First-principles data

* the reaction AlH3(N(CH3)3)* → AlH3* + N(CH3)3* on Al-terminated Al3Ta(110) precovered with 7.2 Br per nm², 1.4 nm² cell: optB88-vdW//rev-vdW-DF2 (remark: the same calculation in rev-vdW-DF2 missed its lab check on clean surfaces' barriers; the surface itself rearranges; the layer has a lower arrangement that the search missed; may include a further rebuilding of the surface; the saddle is mainly another motion than the bond's breaking) energy barrier for the surface reaction from the adsorbed initial state 0.84 eV
* one additional Br atom incorporated in an amorphous Ta₃₆Si₁₄N₅₀ matrix, average over structural realizations, fractional occupancy 0.5 at the lowest-energy site, at equilibrium in an ideal Br₂ atmosphere: PBEsol on rescaled r²SCAN geometries (remark: not checked against measurements; a most stable site has a host atom moved to another place, and a lower one may have been missed; the glass itself settled at a site, which makes this unsure; a learned potential made the glass) lg(p_gas/bar) at 25 °C -1.3, lg(p_gas/bar) at 100 °C 0.9, lg(p_gas/bar) at 400 °C 4.6
* gas-phase dissociative electron attachment e⁻ + Ni(MeCp)F → NiF⁻ + MeCp: CCSD(T)//ωB97X-D3(BJ) (remark: not checked against measurements; a ground state's spin is unsure; an electronic state is unsure) minimum energy thermochemically required for the reaction at 0 K 2.58 eV
* Mg-doped antipolar orthorhombic Pbca Hf₀.₅Zr₀.₅O₂ with 6.25% Mg on the cation sites and 3.12% charge-compensating O vacancies on the O sites, film constrained in plane to the (001) net of the polar phase, biaxially strained by 0%, own lowest-energy orientation, alloy modeled by one Hf₁₅Zr₁₅Mg₂O₆₂ SQS: DFT-LDA (remark: not checked against measurements) shortest edge length of the pseudo-cubic unit cell 5.002 angstrom, second-longest pseudocubic lattice parameter 5.025 angstrom, largest pseudocubic lattice parameter 5.167 angstrom
* O_i in a-In-Zn-O (In:Zn = 1:1), Fermi level at the conduction band edge, relative to ½O₂: DD-PBE0 (remark: a learned potential made the glass; not checked against measurements, and a related check on crystals missed) standard deviation of the site-dependent formation energy for the charge state q = 0 0.13 eV
* monoclinic HfO₂ (P2₁/c), Ca–Zr defect pair (Ca(Hf)–Zr(Hf)), charge -1, spin 1/2, about C1 symmetry, nucleus: Zr with 7 O at 1.95 to 2.30 Å, part of the defect, 3.83 Å from the atom with the most spin: DD-PBE0 on HSE06 geometries (remark: this charge is never the stable one; the isotropic part lacks core polarization) anisotropic component (A∥ − A_iso)/2 of the ⁹¹Zr hyperfine tensor -0.09 MHz
* OH-terminated m-ZrO₂(001) (7.5 bridging OH nm⁻²), C atom (in C9H24N3Zr; bonded to 2 H, N and C; one of 3 alike) of the adsorbed product of the step O-H* + Zr(NEtMe)4 → O-Zr(NEtMe)3* + HNEtMe, areal coverage of 0.93 per square nanometer: r²SCAN on r²SCAN+rVV10 geometries (remark: the product may have lower forms) atoms-in-molecules (AIM) charge on C in the ground state 0.44 e, Bader atomic charge q(C) in the core-hole final state, hole charge counted -0.69 e, core-hole-induced increase in the adsorbate's Bader electron count (overestimates CT) 0.13, highest minus lowest initial-state C 1s core-level shift (CLS) among like atoms 0.33 eV
* quartz (SiO₂) (P3₂21), N–Li defect pair (N(O)–Liᵢ), charge -1, spin 1/2, about C1 symmetry, nucleus: Si with 4 O at 1.60 to 1.62 Å, 3.14 Å from the atom with the most spin: hybrid DFT (HSE06) (remark: this charge is never the stable one; the isotropic part lacks core polarization) isotropic hyperfine constant a(²⁹Si) -29.2 MHz, b(²⁹Si) (A∥ = a + 2b) -1.34 MHz
* periclase (MgO), Ga–Ga defect pair (Ga(Mg)–Ga(Mg)), lowest-energy structure taken separately for each charge: DFT (r2SCAN) (remark: not checked against measurements) defect relaxation volume for q = 0 12.3 Å3, (dE_f/dε_∥)_min over orientations, (001) biaxial strain, tension positive, q = 0 -178 meV/%, upper bound over defect orientations of the formation energy change per unit tensile biaxial strain in the (001) plane, defect charge 0 -175 meV/%, rate of change of the formation energy with uniaxial-stress tensile strain along [110], q = 0, lowest value over orientations -102 meV/%, strain derivative of the defect formation energy for uniaxial stress along [110] (tensile strain positive), charge state 0, maximum over defect orientations -63 meV/%
* amorphous indium gallium zinc oxide with an atomic ratio of In:Ga:Zn = 2:3:1, Zn atom (bonded to 5 O; to 4 O without the defect; 2.40 Å from the defect) at interstitial H (charge -1; as a hydroxyl; nearest metals Zn at 2.4 Å, In at 2.5 Å, In at 2.5 Å, Ga at 2.7 Å and Ga at 2.7 Å): DFT (r2SCAN) (remark: such values missed their lab check; a learned potential made the glass; metals trap two of the electrons, and in HSE06 such forms are almost never as stable as charge +1) ⁶⁷Zn quadrupolar coupling constant C_Q 16.2 MHz, quadrupolar asymmetry parameter ηQ 0.65
* the transition state for diffusion of F into the Mo(100) surface, the most weakly bound atom of an adsorbed layer of 10.1 F atoms/nm² (8 per cell), with the others left on the surface, between its most stable site on the surface and that up to 2.15 Å deep: rev-vdW-DF2 (remark: the saddle leads to a state with another adatom moved) magnitude of the largest host-atom displacement from all F in the simulation cell 1.36 angstrom, E_strain of the host lattice (whole cell, due to all F atoms) 2.87 eV
* a 3-atom Sn cluster on bare RuO2(110), unreacted with the surface: DFT (PBEsol) (remark: the same calculation in r2SCAN+rVV10 missed its lab check; the slab's magnetism may be an artefact) E(heaped or upright) − E(flat-lying) 1.89 eV
* amorphous Na2Si2O5, one H2O molecule: transition-state theory on PBE0-D3(BJ) on r²SCAN+rVV10 geometries (remark: not checked against measurements; a learned potential made the glass; may hold only below about 10^-8 Pa; for the intact gas, which may also react with the glass; uncertain by an order of magnitude or more; a real film may be far more permeable; in some cells one of the path's saddles is unconfirmed, so the barrier may be too low, or a lower path may be missing) lg P at 25 °C (permeability P in mol/(m·s·Pa), dilute permeant, median over 5 cells) -21.1
* NHN(ads) → NH(ads) + N(ads) on the Ir(100) surface: harmonic transition-state theory on optB88-vdW//rev-vdW-DF2 (remark: the same calculation in rev-vdW-DF2 missed its lab check on barriers) log10(kf/s⁻¹) at 200 °C 8.7, log10(kf/s⁻¹) at 300 °C 9.5, log10(kf/s⁻¹) at 400 °C 10.1, log10 of the reverse rate constant in s⁻¹ at 300 °C, per site at unit coverages 5.1
* reaction TiCpCl3* + SiCl3* → TiCpCl2* + SiCl4* on Si-terminated C49-TiSi2(021) (axes a < c < b): rev-vdW-DF2 (remark: a lower path, on which other bonds change too, may exist) Ti-Cl bond length in the transition state (breaking bond) 2.52 angstrom, transition-state Cl–Si distance for the bond being formed 2.29 angstrom, imaginary frequency of the transition state (magnitude, rigid slab) 113 cm⁻¹, net charge on the adsorbate at the saddle point (Bader partitioning) -0.13 e, zero-point vibrational energy correction to the forward reaction barrier 0.01 eV
* transition state of the gas-phase protolysis Ru(dmpd)2 + N2H4 → Ru(NH2NH)(dmpd) + Hdmpd, singlet path; Hdmpd: 2,4-dimethyl-1,3-pentadiene, dmpd: 2,4-dimethylpentadienyl: ωB97X-D3(BJ) modulus of the imaginary frequency ω‡ 998 cm⁻¹, Hirshfeld charge of the first reactant fragment 0.04 e
* amorphous In-Ga oxide (In:Ga = 1:1), O atom (bonded to 2 In and 1 Ga at 1.91 to 2.11 Å), defect-free, quenched sample 5: LAK on r²SCAN geometries (remark: such values missed their lab check; a learned potential made the glass; the sign means little, as η is near 1) ¹⁷O quadrupolar coupling constant C_Q -3.93 MHz
* zinc-blende AlP (F4̄3m), Bi dopant on a P site: hybrid DFT (HSE06) dNN(Bi–Al) at q = +1 2.61 angstrom, displacement of Bi from the lattice site in charge state +1 0.09 angstrom, dNN(Bi–Al) at q = 0 2.58 angstrom, displacement of Bi from the lattice site in charge state 0 0.00 angstrom
* diffusion of the pair of substitutional S and a vacancy on Si sites along the coincidence interface of tetragonal MoSi2(110) with bcc Ta(110), matched at 3:7 surface cells, rotated by 24.7°, Ta strained by 1.4% and -3.1%: DFT (r2SCAN) (remark: this method missed its lab check; an idealized interface) ΔE_seg (reference: same defect in bulk MoSi₂, negative = segregation favored) -1.48 eV
* amorphous In-Ga-Zn oxide (In:Ga:Zn = 10:1:1), O atom (neighbours In at 2.16 Å (which has 6 O), In at 2.16 Å (6 O), In at 2.18 Å (6 O), In at 2.19 Å (5 O); 3.65 Å from the defect) at an O vacancy (charge +2; the missing O was bonded to 2 In and 1 Ga; nearest metals Ga at 2.1 Å, In at 2.4 Å, In at 2.4 Å, Zn at 2.9 Å and In at 3.5 Å), 1 eV broadening, energy scale calibrated to ZnO's measured peak: r²SCAN with a full core hole (remark: not checked against measurements; a learned potential made the glass) cross section at the 1st of 2 maxima in the O K-edge NEXAFS spectrum 1.07 Mb, σ_abs at O K-edge peak 2 of 2 0.94 Mb
* gaseous ReOCl3, name: trichlorooxorhenium: binary-encounter-Bethe (BEB) theory on G0W0 levels//ωB97X-D3(BJ) (remark: not checked against measurements) maximum total ionisation cross section by electron impact 16.2 Å², electron ionization (EI) cross-section peak energy 74 eV
* wurtzite AlN (P63mc), Tc on Al's site, charge +1, spin 1/2, about Cs symmetry, nucleus: Al with 4 N at 1.89 to 1.91 Å, 3.22 Å from the atom with the most spin: PBEsol on HSE06 geometries (remark: the isotropic part lacks core polarization) isotropic hyperfine parameter a for ²⁷Al 12.5 MHz, ²⁷Al dipolar hyperfine coupling b (A∥ = a_iso + 2b) 1.98 MHz
* PH₃ adsorbed on unpassivated 4H-SiC(112̄0), molecular adsorbate, areal density 0.93 nm⁻²: r²SCAN+rVV10 (remark: at best metastable, as a reacted form is lower in r2SCAN+rVV10) shortest P(adsorbate)-Si(surface) bond length 2.35 angstrom, largest adsorption-induced change in P-H bond length -0.022 angstrom
* ZrO₂:Ca,W (6.25 and 6.25 cat%, respectively) in the monoclinic P21/c phase, zero pressure, one Zr₂₈Ca₂W₂O₆₄ SQS: DFT (PBEsol) (remark: not checked against measurements) ΔE relative to the polar Pca2_1 phase -41.9 meV per formula unit
* proton dissociation step [Sr(NH₂OH)(H₂O)₇]^2+ <=> [Sr(NH₂OH)(OH)(H₂O)₆]^+ + H^+ in water, ligand, in any protonation state: hydroxylamine: r²SCAN-D4/SMD//B3LYP-D4 with no outer waters and a literature proton hydration energy (remark: the same calculation in ωB97M-V/SMD missed its lab check; the method's mean absolute error on like measurements is 4.0 log units) pK_a at 25 °C 12.4
* bare β-Si3N4(0001), surface Si atom (bonded to 3 N, and to Cl of the adsorbate; 0.3 Å below the adsorbate-free surface's top heavy atom) beside the adsorbed product of the step SiCl3* → SiCl2* + Cl* (earlier: Si2Cl6 dissociates at its bond to SiCl3; SiCl3 = trichlorosilyl), coverage 0.67 per nm²: r²SCAN+rVV10 (remark: the surface is metastable, as it has a lower form; the product may have lower forms) shortest Si–N bond length 1.60 angstrom, longest Si–N bond length 1.79 angstrom, bond length between surface Si and adsorbate Cl 2.17 angstrom
* wurtzite GaN, As–Sc defect pair (As(N)–Sc(Ga)), net charge +2, S = 1 spin state, roughly Cs-symmetric: PBEsol on HSE06 geometries combined contribution of all arsenic atoms to the net spin magnetisation 0.61 electrons, combined contribution of all gallium atoms to the net spin magnetisation 0.22 electrons, combined contribution of all nitrogen atoms to the net spin magnetisation 1.16 electrons, combined contribution of all scandium atoms to the net spin magnetisation 0.01 electrons
* an α-In2Se3-type monolayer of In2O3, lowest form kept from a search in a 1×1 cell, on the polar form's lattice, space group P-3m1: r²SCAN+rVV10 (remark: not checked against measurements; the polar form has no barrier to reversal; only roughly relaxed, and may have returned to the polar or another known form) energy difference ΔE with respect to the polar phase -364.00 meV per 5-atom cell, magnitude of the vacuum-level offset between its two sides 0.01 V, height difference h between the uppermost and lowermost atomic planes 4.38 angstrom
* gaseous GaCl2(NH3), name: amminedichlorogallium: binary-encounter-Bethe (BEB) theory on Hartree-Fock orbitals with an ωB97M-V threshold (remark: this method missed its lab check) maximum total ionisation cross section by electron impact 12.3 Å²
* ferroelectric orthorhombic (Pca2_1) ZrO₂ with 3.12% uncompensated oxygen vacancies (per O site), clamping: polar-phase (111) plane at 0% biaxial strain, orientation: lowest in energy for this phase, cell: Zr₃₂O₆₂: DFT-LDA (remark: not checked against measurements) shortest edge length of the pseudo-cubic unit cell 5.012 angstrom, second-longest pseudocubic lattice parameter 5.013 angstrom, largest pseudocubic lattice parameter 5.210 angstrom
* Y- and H-doped o-HfO₂ (Pca2₁), Y on 3.12% of cation sites and H on 1.56% of anion sites, zero pressure, one Hf₃₁YO₆₃H SQS: DFT (PBEsol) (remark: not checked against measurements) orientationally averaged ε∞ 5.12
* ZrN (Fm-3m), free-standing 0.23 nm thick (100) film, 1 atomic layer: PBEsol on rescaled r²SCAN geometries (remark: functionals differ widely on its moments) max. site magnetic moment 0.00 μ_B